First-principles data

formula, symmetry, system, functional, result, lab value
Ag2CaSe2, P-3m1, -, PBEsol+D3(BJ), theoretical smallest direct gap 0.722 eV, -
PtS3TeZr, P3m1, -, HSE06+D3(BJ), theoretical smallest direct gap 0.888 eV, -
AsGaIn2Sb2, P-4m2, at a pressure of 4 GPa, HSE, theoretical smallest direct gap 0.562 eV, -
Se2Te, C2, -, DD-r2SCANH, theoretical smallest direct gap 1.692 eV, -
2H-Si0.5Ge0.5, -, at a pressure of 4 GPa, HSE, theoretical smallest direct gap 1.210 eV, -
Cl2Mg2Se, P-3m1, -, HSE06+D3(BJ), theoretical smallest direct gap 4.189 eV, -
FRb3Te, Pm-3m, (001) in-plane biaxial strain of +1%, HSE, theoretical smallest direct gap 2.881 eV; strain-induced change in total energy 0.878 meV/atom; half-trace of the in-plane stress tensor (compression negative) 0.402 GPa, -
chalcopyrite AgGaSe2, I-42d, -, GW (G₀W₀@HSE06), theoretical smallest direct gap 1.688 eV, "band gap = 1.8 eV (chalcopyrite, 298 K, direct)"
In2S3, C2/m, -, r2SCAN0, theoretical smallest direct gap 2.785 eV, "In2S3 (β, I41/amd): smallest direct gap = 2.03 eV (300 K, optical)"
Cd2Nb2O7, Fd-3m, -, rVV10, theoretical smallest direct gap 2.308 eV, -
Cs3Au2I, Immm, -2% uniaxial strain along [001], MN12-SX, theoretical smallest direct gap 2.868 eV, -
Sn4Pb2SeTe5, P3m1, -, B1WC, theoretical smallest direct gap 0.524 eV, -
AlLuO3, R32, -, HSE, theoretical smallest direct gap 6.166 eV, -
BaCaCdO3, Cmcm, -, r2SCAN+D3(BJ), theoretical smallest direct gap 2.528 eV, -
In4GaP4Sb, Imm2, -, HSE, theoretical smallest direct gap 0.768 eV, -
Cd2CuGaSe4, I-4, -, HSE, theoretical smallest direct gap 1.230 eV, -